First-principles data

1. Na2IrO4 (space group C2/m), (001) surface, 5.2 Å film: vdW-DF-cx E_vac − EF 4.18 eV
2. Cd2SSe3Zn2 (space group Amm2, #38), V_Zn^{0} (next to 4 Se), 32 atoms per supercell: HSE06 (remark: doubtful) net μ_spin per cell 2 μB
3. calcium palladium copper phosphide Ca2PdCuP2 (space group P-6m2, #187), O_i^{0}, 24 atoms per supercell: r²SCAN DOS near EF (about ±0.4 eV) 0.203 states/eV per atom
4. AlAsCaO (space group P63mc, #186), Ar_i^{0}, 32-atom supercell, elemental reference states: LAK (remark: doubtful: it includes the strain energy of another functional's geometry) ΔEf 4.18 eV
5. ullmannite-type IrSSb, Br_S, 1 out of 8: DSH theoretical highest occupied to lowest unoccupied eigenvalue gap 0.000 eV
6. Sr2NiCu intermetallic (space group R3m, #160), (11-20) slab, d_slab = 6.2 Å: r2SCAN+rVV10 E_vac − EF 3.01 eV
7. Sr2Au3CuGa4 (space group C222), Hg substituting for Ga (site 1 of 3), 1 in 12: r2SCAN+SOC (remark: doubtful: it includes the strain energy of another functional's geometry) substitution energy E_sub 0.43 eV
8. AcBr2I (space group Cmcm, #63), (1 0 0) slab, d_slab = 9.6 Å: HISS theoretical Eg^dir 4.262 eV
9. Sc3AgIn2 intermetallic (space group P-3m1, #164): r2SCAN+rVV10 cell volume per atom 21.4 Å³/atom
10. zinc-blende InSb (space group F-43m), Pt substituting for In, 1 in 16: r²SCAN (remark: doubtful) substitution energy E_sub 0.88 eV
11. scheelite SrWO4 (space group I41/a): DD-PBE0 theoretical largest energy gap near the Fermi level 7.473 eV, theoretical highest occupied to lowest unoccupied eigenvalue gap 7.473 eV
12. Bi2Br2MgMnS4 (space group C2/m, #12), (1 0 0) slab, d_slab = 12.5 Å: PBEsol (remark: not the ground state) max. atomic spin moment ms 4.161 μB
13. ordered ScAs0.5Sb0.5 (space group P4/mmm, #123), Bi_As, 1 out of 8: r²SCAN substitution energy E_sub 1.21 eV
14. MnW3Fe2B4 (space group Amm2): PBEsol calculated density 12.80 g/cm³, avg. NN distance rNN 2.077 Å, unit cell dimension a 3.140 Å, cell length b 7.974 Å, c-axis length 7.891 Å, mean nearest-neighbour (NN) distance of manganese for a coordination number of 6 2.228 Å
15. CsRb2Cr3Se6 (space group Cm): r2SCAN+rVV10 enthalpy of formation -1.10 eV per atom
16. La4Y6PdPt3 intermetallic (space group P1, #1): PBEsol mean nearest-neighbour (NN) distance of palladium for a coordination number of 7 2.951 Å
17. LaCoNi intermetallic (space group P-6m2, #187), H_i^{0}, 24 atoms per supercell: PBEsol DOS near EF (about ±0.4 eV) 1.195 states/eV per atom
18. ScTaGa (space group P4/nmm): HSE06 (remark: doubtful: it includes the strain energy of another functional's geometry) enthalpy of formation -0.47 eV per atom
19. zirconium nickel antimonide Zr2Ni2Sb (space group P4/mbm, #127), (1 0 0) slab, d_slab = 10.2 Å: HSEsol E_vac − EF 3.52 eV
20. Sr2HfTe4 (space group Pbam), (100) surface, 8.2 Å film: LAK (remark: doubtful: it includes the strain energy of another functional's geometry) surface formation energy 0.59 J m⁻²
21. ordered SnS1.5Te0.5, free-standing 2D crystal: TM theoretical highest occupied to lowest unoccupied eigenvalue gap 0.127 eV
22. Ba3Pt4Sn4 intermetallic (space group I-43m, #217): PBEsol enthalpy of formation -0.75 eV per atom
23. GdOs2Si2 (space group I4/mmm), (100) surface, 8.3 Å film: r²SCAN DOS near EF (about ±0.2 eV) 0.708 states/eV per atom, spin polarization around the Fermi energy 3.37 %, max. atomic spin moment ms 6.857 μB
24. RbSb2Se4 (space group P-1, #2), S_Se (site 3 of 4), 1 out of 24: r2SCAN+D3(BJ)-ATM substitution energy E_sub -0.19 eV